Within HSE06, the zirconium nitride Zr3N2 (R-3m) is found to have a formation enthalpy of -1.54 eV/atom.

Al6AsBP6 (R3m) was studied in PET-OMAD-S (machine-learned potential), where its formation enthalpy equals -0.40 eV/atom.

CdO2Te3Zn4 (R3m) was studied in HSE06, where its formation enthalpy equals -0.63 eV/atom.

Within PBEsol, SrAu2Ge2 (I4/mmm) is found to have a formation enthalpy of -0.48 eV/atom.

Within SCAN+rVV10, ordered In0.5Al0.5S (P-1) (remark: doubtful: it includes the strain energy of another functional's geometry) is found to have a formation enthalpy of -1.00 eV/atom.

the potassium titanium niobium oxide K2TiNbO6 (Fm-3m) was studied in MACE-MPA-0 (machine-learned potential), where its formation enthalpy equals -2.49 eV/atom.

the niobium tungsten germanide NbWGe (P-62m) was studied in PET-OMAD-S (machine-learned potential), where its formation enthalpy equals -0.25 eV/atom.

Within WC, intermetallic TaRhNi2 (P4/mmm) (remark: doubtful: it includes the strain energy of another functional's geometry) is found to have a formation enthalpy of -0.46 eV/atom.